- NbTiBaKO6 in R3m: DFT (r2SCAN) minimum principal piezoelectric strain coefficient for a field along the polar axis 6.0 pC/N, maximum thickness-shear mode (TSM) coupling k² 88.1 %
- NH4AlGeO4 in I-4: DFT (r2SCAN) total magnetic moment per atom 0.00 μB per atom